First-principles data

InVMo2O8 in P-3m1 was studied in r2SCAN+U, where its electron mass (in the ab plane) equals 15 m_e.
Within r2SCAN+rVV10, Sr3Ga2As4 in C2/c is found to have an electron mass (along b) of 0.25 m_e, an electron mass (at 15° from c) of 0.52 m_e and an electron mass (at 15° from the normal to the bc plane) of 0.62 m_e.